[harmonic transition-state theory on optB88-vdW//rev-vdW-DF2] MoO2(CH3)I* + H* → MoO2I* + CH4* step on the (321) surface of Mo (remark: the same calculation in rev-vdW-DF2 missed its lab check on barriers; only an estimate, as no saddle converged): log10 of the forward rate constant in s⁻¹ (200 °C, per site at unit coverages) = -2.6, log10 of the forward rate constant in s⁻¹ (300 °C, per site at unit coverages) = 0.2, log10 of the forward rate constant in s⁻¹ (400 °C, per site at unit coverages) = 2.2, log10 of the backward rate constant in s⁻¹ (300 °C, per site at unit coverages) = 4.7
[harmonic transition-state theory on r²SCAN+rVV10//rev-vdW-DF2] *CH3CH2I → *CH2CH2I + *H over Ni(111) (remark: the same calculation in rev-vdW-DF2 missed its lab check on barriers; further bonds break past the saddle): log10 of the forward rate constant in s⁻¹ (200 °C) = 4.6, log10 of the forward rate constant in s⁻¹ (300 °C) = 6.0, log10 of the forward rate constant in s⁻¹ (400 °C) = 7.0, log10 of the backward rate constant in s⁻¹ (300 °C, per site at unit coverages) = 11.4, log10 of the reaction probability per collision from the gas (300 °C) = -0.4